DFT results

GeAs [P63/m], In on Ge's site by r2SCAN, against HSE06's band edges -> EA − EV for In 0.46 eV, depth of the deepest CTL from the closest band edge 0.46 eV